{"compound": "LaGaN", "space_group": "Cmcm", "method": "r2SCAN+rVV10", "density [g/cm^3]": 6.83, "energy relative to competing phases [meV per atom]": 63, "cohesive energy Ec [eV/atom]": 5.17, "density of states at the Fermi energy [per eV per atom]": 0.22}
{"compound": "B2AsP", "space_group": "Pna21", "method": "r2SCAN meta-GGA", "density [g/cm^3]": 4.19, "energy relative to competing phases [meV per atom]": 28, "cohesive energy Ec [eV/atom]": 4.94}
{"compound": "CdAlSiP3", "space_group": "P21", "method": "r2SCAN+rVV10", "density [g/cm^3]": 3.46, "energy relative to competing phases [meV per atom]": 10, "cohesive energy Ec [eV/atom]": 3.85}
{"compound": "WReBe3Si", "space_group": "P63mc", "method": "r2SCAN meta-GGA", "density [g/cm^3]": 11.06, "energy relative to competing phases [meV per atom]": 121, "cohesive energy Ec [eV/atom]": 5.53, "density of states at the Fermi energy [per eV per atom]": 0.48}
{"compound": "CuNbO3", "space_group": "C2/m", "method": "r2SCAN+U+rVV10", "density [g/cm^3]": 5.05, "energy relative to competing phases [meV per atom]": 66}
{"compound": "NaYSn", "space_group": "P-62m", "method": "r2SCAN meta-GGA", "density [g/cm^3]": 4.68, "energy relative to competing phases [meV per atom]": 105, "cohesive energy Ec [eV/atom]": 3.32, "density of states at the Fermi energy [per eV per atom]": 0.13}
{"compound": "CuAlCl4", "space_group": "P-42c", "method": "r2SCAN+rVV10", "density [g/cm^3]": 2.75, "energy relative to competing phases [meV per atom]": 7, "cohesive energy Ec [eV/atom]": 3.63}
{"compound": "Ag8Cd3InCmSn3Te12S4", "space_group": "Pm", "method": "r2SCAN+rVV10", "density [g/cm^3]": 6.13, "energy relative to competing phases [meV per atom]": 98, "cohesive energy Ec [eV/atom]": 3.13}